First-principles data

We ran PBEsol on the Na-Pd-Au-Pb compound Na$_{4}$Pd$_{3}$AuPb$_{4}$ in No. 21 and found that its near-Fermi-level density of states (DOS, window half-width ≈ 0.4 eV) is 0.362 states/eV per atom.

When Zr$_{6}$C$_{5}$N in No. 162 is calculated with PBE, the near-Fermi-level density of states (DOS, window half-width ≈ 0.4 eV) is 0.264 states/eV per atom.

We ran LDA on $\mathrm{Vac_{Si}}$[0] (site 5 of 6) in titanium tantalum niobium silicide (Ti$_{2}$TaNbSi$_{8}$) in No. 8 (cell size N$_{atoms}$ = 24) and found that its near-Fermi-level density of states (DOS, window half-width ≈ 0.4 eV) is 0.305 states/eV per atom.

When Mo2ReS8W in Pmm2 is calculated with GFN1-xTB (tight binding) (remark: doubtful: it relaxed to a cell whose proportions differ from the given one's by over 8%), the near-Fermi-level density of states (DOS, window half-width ≈ 0.4 eV) is 0.239 states/eV per atom.

We ran r²SCAN on Ti4Pt3NiSi8 in Pm and found that its near-Fermi-level density of states (DOS, window half-width ≈ 0.4 eV) is 0.525 states/eV per atom.

When a neutral Si vacancy (site 1 of 3) in Si5C in I-4m2 (30-atom cell) is calculated with PBEsol, the near-Fermi-level density of states (DOS, window half-width ≈ 0.4 eV) is 0.054 states/eV per atom.

When Mo$_{3}$NbS$_{7}$Se in No. 156 is calculated with rev-vdW-DF2, the near-Fermi-level density of states (DOS, window half-width ≈ 0.4 eV) is 0.190 states/eV per atom.

When $\mathrm{Cl_{Se}}$ in a sheet of WNbS$_{3}$Se (x_Cl = 25%) is calculated with PBEsol, the near-Fermi-level density of states (DOS, window half-width ≈ 0.4 eV) is 0.402 states/eV per atom.